intermetallic Ca₆AgAu₂ (Immm) by r2SCAN => partial DOS of Ca 3d states at EF per eV and Ca atom 0.58, partial DOS of Ag 4d states at EF per eV and Ag atom 0.024, partial DOS of Au 5d states at EF per eV and Au atom 0.037
protactinium vanadium cobalt hydride PaVCo₂H₆ (R3̄m) by r2SCAN => partial DOS of Pa 6d states at EF per eV and Pa atom 0.12, partial DOS of Pa 5f states at EF per eV and Pa atom 1.01, partial DOS of V 3d states at EF per eV and V atom 0.53, partial DOS of Co 3d states at EF per eV and Co atom 0.15, partial DOS of H 1s states at EF per eV and H atom 0.008